Crystal & Symmetry & Case & Functional & Distance from Li to its nearest atom (at the core, charge +1) [Å] & Löwdin charge of Li (at the core, charge +1) [e] & Distance of its best site from the core's centre (charge +1) [Å] & Excess Voronoi volume of its best site in the clean core (charge +1) [%] \\
\hline
C & Fd-3m & interstitial lithium atom at a 90° Shockley partial dislocation, Burgers vector 1/6⟨112⟩, line along ⟨110⟩, glide plane (111), core structure: glide set, with the double-period reconstruction, one defect per 10.1 Å of line & r2SCAN meta-GGA & 1.78 & 0.82 & 1.1 & 5.6 \\